First-principles data

Q: What does r²SCAN give for the monoclinic Sr4Nb5O15(111) surface in C2/m, #12?
A: The surface formation energy is 1.16 J/m^2.